Simulation summary

compound & method & remark & result \\
\hline
dissociation of adsorbed SiHCl2 to adsorbed SiHCl and Cl on Sc/Si-terminated ScSi(010) (unit cell with c < a < b) & harmonic transition-state theory on rev-vdW-DF2 & this method missed its lab check on barriers; the program warned about an electronic state; no saddle was found on the path; a reactant or product has no intact minimum; further bonds break past the saddle & log10 of the reverse rate constant in s⁻¹ at 300 °C, per site at unit coverages 7.3 \\
dissociation step *CH3C(C)CC(CH3)CO → *CH3C(C)CCCH3 + *CO on the (10-11) facet of Ru & RPBE//rev-vdW-DF2 & - & activation barrier relative to the adsorbed reactant 0.82 eV \\